Computed values

We ran r2SCAN-D4//ωB97X-D3(BJ) on the gas-phase dissociation In(NH2)(NHtBu)2 → In(NHtBu)2 + NH2 (remark: not checked against measurements) and found that its dissociation energy at 0 K is 2.71 eV.
We ran PBE0-D3(BJ)//ωB97X-D3(BJ) on the gas-phase dissociation Zr(OMe)3(OSiMe3) → Zr(OMe)3 + OSiMe3 (remark: not checked against measurements) and found that its dissociation energy at 0 K is 5.51 eV.